With DFT-r2SCAN, we obtain for the (130) facet of RbAgHfSe₃ [Cmcm] a surface energy of 0.26 J/m2.

Calculations on the (100) facet of NiGa₅ [I4/mcm] (no spin) with DFT-r2SCAN yield a surface energy of 0.87 J/m2.

Calculations on the (110) facet of Tc₂Al [I4/mmm] with DFT-r2SCAN yield a surface energy of 2.59 J/m2.

With DFT-r2SCAN, we obtain for the (100) facet of anatase (TiO₂) a surface energy of 0.77 J/m2. Experimentally, TiO2 (anatase, I41/amd) has a mean surface energy of 0.74 J/m² (anhydrous surface).